First-principles data

oxygen vacancy near the a-HfO2/a-InGa3Zn2O8 interface, site in the amorphous InGa3Zn2O8 film, 1.4 Å off interface 1, bonds to 2 gallium and 1 hafnium; HSE06 hybrid DFT (remark: one site in one model; one charge is only metastable; the glass itself may hold the carrier; includes a wider rearrangement of the stack; not converged with the cell's size; a lower structure may be missing; this method missed its lab check); (+2/0) charge transition level above the a-InGa3Zn2O8 VBM 3.16 eV; energy from the +2/0 transition level up to the amorphous InGa3Zn2O8 CBM -0.30 eV; (+2/0) charge transition level above the a-HfO2 VBM 2.64 eV; energy from the +2/0 transition level up to the amorphous HfO2 CBM 2.92 eV
gaseous bis(cyclopentadienyl)ruthenium (RuCp2), Ru atom (bonded to 10 C), isolated gas-phase molecule; RPBE ΔSCF on r²SCAN+rVV10 geometries (remark: its lab check passed, but lacked some of these elements; its calibration, in a metal, may not carry over; less sure for a transition metal in a compound); Ru 3d5/2 photoelectron peak position on a vacuum-referenced binding-energy scale calibrated with one experimental line 285.66 eV